First-principles data

PBEsol ΔSCF on r²SCAN+rVV10 geometries gives a surface W atom (bonded to 10 W, and to Mo of the adsorbate; level with the adsorbate-free surface's top heavy atom; one of 2 alike) beside reacted MoOCl4 (split into Cl2Mo (on W), O (on W) and 2 × Cl (on W)) on bare (110)-oriented tungsten surface (coverage 0.88 per nm²) (remark: its lab check passed, but had no case like this; other products may be lower) a BE(W 4f7/2) relative to the Fermi edge with single-line experimental calibration of 30.92 eV and a binding energy offset of the tungsten 4f7/2 photoemission peak from the substrate's own peak of -0.47 eV.